Computed values

Compound & Space group & Theory & Remark & Energy of mixing from Ge2BiSb3Te8 and Ge2BiSb3Se8 in the Cm structure [meV/atom] \\
\hline
Ge2BiSb3Te5Se3 & Cm & PET-OMat-S (machine-learned potential) & doubtful: the cell and its end members may not have kept one structure & 12.50 \\